Simulation summary

With HSE06, we obtain for Au₈In [C2/m, No. 12] (remark: doubtful) a density of states within about 0.2 eV of the Fermi level of 0.246 states/eV per atom.
With LDA, we obtain for Zr₂Co₂Sn(100) [P4/mbm, No. 127] (10.6 Å thick layer) a density of states within about 0.2 eV of the Fermi level of 0.736 states/eV per atom.
Calculations on Sc₂AgGa(110) [P4/mmm, No. 123] (9.3 Å thick layer) with r2SCAN yield a density of states within about 0.2 eV of the Fermi level of 0.807 states/eV per atom.
Calculations on La₄AsTe₃(101̄0) [R3̄m, No. 166] (3.8 Å thick layer) with rev-vdW-DF2 yield a density of states within about 0.2 eV of the Fermi level of 1.059 states/eV per atom.